{"compound": "InAl₂P₂As", "space_group": "No. 156", "system": "(11-20) slab, 6.0 Å slab", "method": "PBEsol", "calculated bandgap [eV]": 0.50}
{"compound": "ordered Ge₀.₇₅Si₀.₂₅O₂", "space_group": "No. 12", "system": "point defect Si_Ge (q = 0) (site 2 of 2), relative to the pure elements, supercell of 36 atoms", "method": "PET-MAD-S 1.6 (machine-learned potential)", "E_form [eV]": -3.02}
{"compound": "SnSi₂Ge₃", "space_group": "No. 44", "system": "(010) slab, slab thickness 12.1 Å, H-passivated", "method": "LDA", "remark": "doubtful: it includes the strain energy of another functional's geometry", "E_surf with the bulk solid and H₂ molecules as reference states [J/m²]": 0.099}
{"compound": "CsKSnCl6", "space_group": "F-43m", "system": "(110) surface, 11.1 Å film", "method": "PBE+D3(BJ)", "calculated bandgap [eV]": 2.57}
{"compound": "MgCd₂S₃", "space_group": "No. 8", "method": "PBEsol", "remark": "doubtful: it relaxed to a cell whose proportions differ from the given one's by over 8%", "hole effective mass (harmonic mean over directions) [m_0]": 0.443}
{"compound": "AuAg₉In₂", "space_group": "No. 123", "system": "point defect Cd_In, 1/4 substitution", "method": "PBEsol", "remark": "doubtful", "density of states within about 0.4 eV of the Fermi energy [states/eV per atom]": 0.266}
{"compound": "Ti₇CN₆", "space_group": "No. 166", "system": "point defect Zr_Ti (site 4 of 4), 14.3% Zr doping", "method": "PBEsol", "density of states within about 0.4 eV of the Fermi energy [states/eV per atom]": 0.366}
{"compound": "WSTe", "space_group": "No. 187", "system": "point defect Va_Te (q = 0), relative to the pure elements, supercell of 24 atoms", "method": "MACE-MPA-0+D3(BJ) (machine-learned potential)", "E_form [eV]": 1.49}
{"compound": "ordered Sc₀.₂₅In₀.₇₅N", "space_group": "No. 123", "system": "point defect In_Sc (q = 0), 32-atom supercell at -3% equibiaxial strain parallel to (001), pure elements as reservoirs", "method": "SevenNet-0 (machine-learned potential)", "E_form [eV]": 4.61}
{"compound": "RuCoAl₂", "space_group": "No. 123", "system": "(110) slab, 10.3 Å slab", "method": "PBEsol", "γ_surf [J/m²]": 2.49}
{"compound": "Mg₂SiSe₆S", "space_group": "No. 146", "system": "sheet, 1 layer thick", "method": "HSE06", "calculated Eg^dir [eV]": 1.703}
{"compound": "argutite (germania)", "system": "(100) slab, 4.4 Å slab", "method": "HSE03", "VBM depth below vacuum [eV]": 9.72}
{"compound": "1T-PtSSe", "system": "sheet, 3 layers thick", "method": "PBE+D3(BJ)", "remark": "doubtful", "density of states within about 0.2 eV of the Fermi energy [states/eV per atom]": 0.161}
{"compound": "L11 NiCu", "space_group": "R-3m", "system": "(11-20) surface, 7.4 Å film", "method": "EAM (force field)", "γ_surf [J/m²]": 2.78}
{"compound": "CaLaCd2", "system": "(110) film, about 11 Å thick", "method": "r2SCAN", "workfunction [eV]": 3.20}
{"compound": "calcium zirconium sulfide", "space_group": "No. 62", "system": "point defect As_S (next to 2 Zr), 1/24 substitution", "method": "r2SCAN", "remark": "doubtful", "M_tot per cell [μB]": 1, "maximum local spin moment [μB]": 0.306}
{"compound": "GeSi₃C₃Sn", "space_group": "No. 156", "system": "point defect Va_Si (q = 0) (site 2 of 3), 32-atom simulation cell", "method": "PBEsol", "largest displacement of a host atom [Å]": 0.395}
{"compound": "K2NiF4-type barium orthostannate", "system": "(001) slab, 19.9 Å slab", "method": "revPBE", "electron affinity (EA) [eV]": 1.12}
{"compound": "bcc molybdenum", "method": "r2SCAN", "density of states within about 0.4 eV of the Fermi energy [states/eV per atom]": 0.597}
{"compound": "gamma-zinc dichloride", "method": "PBE+D3", "calculated bandgap [eV]": 3.79}
{"compound": "WMoSe4", "space_group": "C2/m", "system": "sheet, 2 layers", "method": "LDA", "electron affinity (EA) [eV]": 4.23}
{"compound": "ordered AlSe₀.₇₅S₀.₂₅", "space_group": "No. 156", "system": "point defect Alᵢ (q = 0), 32-atom simulation cell", "method": "PBE+D3(BJ)", "remark": "doubtful", "M_tot per cell [μB]": 0.375, "maximum local spin moment [μB]": 0.015}
{"compound": "1T-HfSe2", "space_group": "P-3m1", "system": "sheet, 4 layers", "method": "WC", "VBM depth below vacuum [eV]": 5.51}
{"compound": "lead(II) telluride", "space_group": "No. 225", "system": "(110) slab, 18.1 Å slab", "method": "PBE", "VBM depth below vacuum [eV]": 4.61, "measured": "PbTe (Fm-3m): ionisation energy = 5 eV (photoemission threshold)"}